## CaZnO2(001) slab (Pnma, No. 62), thickness t = 16.0 Å
DFT-PBEsol results
EA: 4.62 eV

## WRh3(100) slab (Pmmn, No. 59), thickness t = 8.6 Å
DFT-HSE06 results
remark: doubtful: it includes the strain energy of another functional's geometry
γ_surf: 2.73 J/m²

## Y2PtNiC (P4/mmm), neutral Pt vacancy, 30-atom cell
DFT (LDA) results
density of states within about 0.4 eV of the Fermi energy: 0.536 states/eV per atom

## LaTaN2O (Pmc21, No. 26), neutral vacancy on the N sublattice (V_N) (4-fold site), 40 atoms per supercell
DFT-HSE06 results
theoretical widest gap in the density of states around EF: 1.484 eV
theoretical energy gap between occupied and unoccupied states: 0.000 eV
measured: undoped LaTaN2O (perovskite): optical gap 2.0 eV (powder, from absorption onset wavelength, diffuse reflectance)

## Co3AgCu2 (P3m1)
PET-OMat-S (machine-learned potential) results
frequency of the lowest Γ-point optical mode (negative values denote imaginary frequencies): 51.66 cm-1

## Co6Ga4SnGe3 (C2)
DFT-r2SCAN results
density of states within about 0.4 eV of the Fermi energy: 0.554 states/eV per atom
mixing energy relative to Co3Ga2Ge2 and Co3Ga2Sn2 in the Immm structure: 19.43 meV atom⁻¹

## Pd5Se2(001) slab (C2/c, No. 15), thickness t = 13.6 Å
DFT-r2SCAN results
γ_surf: 0.87 J/m²

## Y3Pt4Ge4 (C2/m, No. 12), neutral vacancy on the Pt sublattice (V_Pt), supercell size: 33 atoms, reference: pure elements
r2SCAN+D3(BJ)-ATM results
remark: doubtful: it includes the strain energy of another functional's geometry
ΔEf: 1.93 eV

## Pt3AgAuCu2 (P1, No. 1)
DFT-HSE06 results
theoretical E_gap: 0.00 eV

## chalcopyrite-type CuPN2, substitutional Rh impurity at the P site (Rh_P), Rh doping level: 25%
DFT-PBEsol results
theoretical widest gap in the density of states around EF: 0.740 eV
theoretical energy gap between occupied and unoccupied states: 0.081 eV

## GaAl2P2Sb(100) slab (I-4m2, No. 119), thickness t = 8.0 Å
DFT (LDA) results
remark: doubtful: it includes the strain energy of another functional's geometry
γ_surf: 0.83 J/m²

## In2AlN2As (P3m1, No. 156), neutral vacancy on the In sublattice (V_In) (4-fold site), 24 atoms per supercell
OFR2 results
density of states within about 0.4 eV of the Fermi energy: 0.384 states/eV per atom

## Sc5Rh2Au (Fmmm, No. 69), neutral vacancy on the Au sublattice (V_Au), supercell size: 32 atoms, reference: pure elements
r2SCAN-L results
remark: doubtful: it includes the strain energy of another functional's geometry
ΔEf: 2.73 eV

## stannite Cu2HgSnTe4, substitutional Sc impurity at the Sn site (Sc_Sn), substitution level 1/4
DFT-HSE06 results
theoretical widest gap in the density of states around EF: 0.436 eV
theoretical energy gap between occupied and unoccupied states: 0.000 eV

## Sn3Ge3Si (Cm, No. 8)
DFT-PBEsol results
density of states within about 0.4 eV of the Fermi energy: 0.081 states/eV per atom
VRH shear modulus G: 33.36 GPa
Hill Young's modulus EH: 83.48 GPa
ν_VRH: 0.251
theoretical Vickers hardness (Hv, empirical model): 5.038 GPa

## SrCaWO5 (P1)
DFT-r2SCAN results
ρ: 5.013 g/cm^3
⟨dNN⟩: 1.986 angstrom
lattice parameter a: 4.411 angstrom
b: 5.747 angstrom
unit cell dimension c: 6.145 angstrom
mean Ca–neighbor distance (5 nearest neighbors): 2.359 angstrom

## Ca2La4As3N2 (I4/mmm, No. 139), neutral La-on-Ca antisite defect (La_Ca), 33 atoms per supercell
SG4 results
density of states within about 0.4 eV of the Fermi energy: 0.266 states/eV per atom

## Co4Si5 (P21/m, No. 11), substitutional Fe impurity at the Co site (Fe_Co) (site 1 of 4), substitution level 1/16
PET-OMat-S (machine-learned potential) results
remark: doubtful: it relaxed to a cell whose proportions differ from the given one's by over 8%
substitutional energy: 0.45 eV

## MnAu4Ag (P4/mmm), (101) surface, 9.4 Å film
DFT-PBEsol results
remark: not the ground state
net magnetization: 0.69 μ_B/atom

## CaCdI4 (C2/m), Te substituting for I (next to 1 Ca and 2 Cd), 1 in 24
r2SCAN+D3(BJ) results
substitutional energy: 2.18 eV

## VPO5, neutral vacancy on the vanadium sublattice (v_V) in a sheet, 28 atoms per supercell
r2SCAN+D3(BJ) results
remark: doubtful
E_vac − E_VBM: 8.30 eV

## Ca2ScPt7P3 (I-4m2, No. 119), neutral vacancy on the Pt sublattice (V_Pt) (site 2 of 4), supercell size: 26 atoms, reference: pure elements
DFT-r2SCAN results
ΔEf: 1.80 eV

## Cs2RbScF6, (110) film, about 13 Å thick (on the ordered crystal's own axes), with Cl for the outermost F
DFT-r2SCAN results
E_vac − E_VBM: 6.07 eV

## CaGa2As2 (P63/mmc, No. 194), substitutional Bi impurity at the As site (Bi_As), Bi doping level: 25%
DFT-r2SCAN results
lattice parameter a: 4.083 angstrom
unit cell dimension c: 17.06 angstrom
average bond length at the dopant site (3 nearest neighbors): 2.679 angstrom
atomic volume change ΔΩ/Ω0: 7.584 %

## FeAsO4 (P-1, No. 2), substitutional Co impurity at the Fe site (Co_Fe), substitution level 1/10
DFT-r2SCAN results
substitutional energy: 1.51 eV

## ilmenite-type ZnTiO3(10-11) slab, thickness t = 16.7 Å
rigid-ion Morse (force field) results
γ_surf: 1.66 J/m²

## Zr3NO (R-3, No. 148)
WC results
theoretical E_gap: 0.00 eV

## CrPS3Te, substitutional Co impurity at the Cr site (Co_Cr) in a sheet, substitution level 1/6
HISS results
E_vac − E_VBM: 6.91 eV

## FrAlPo2(100) slab (C2/c, No. 15), thickness t = 11.2 Å
HSE12 results
theoretical E_gap: 2.15 eV

## Ni2AgIn2 (P3m1, No. 156)
DFT-PBEsol results
single-crystal elastic constant C33: 214.4 GPa
single-crystal elastic constant C44: 32.19 GPa
ν_VRH: 0.354
speed of sound (longitudinal, polycrystalline): 4.284 km s⁻¹
shear sound speed (polycrystalline): 2.035 km s⁻¹
Debye temperature from elastic constants: 267.0 K

## YAuCuSi2 (I-4m2, No. 119)
DFT-HSE06 results
density of states within about 0.2 eV of the Fermi energy: 0.171 states/eV per atom

## ScTeS (Cmcm, No. 63), neutral vacancy on the Sc sublattice (V_Sc), supercell size: 36 atoms, reference: pure elements
MACE-MPA-0 (machine-learned potential) results
ΔEf: 3.59 eV